Task: estimate the r2SCAN+rVV10 result for TlSbSeS (P-1).
Answer: theoretical Eg^dir 1.14 eV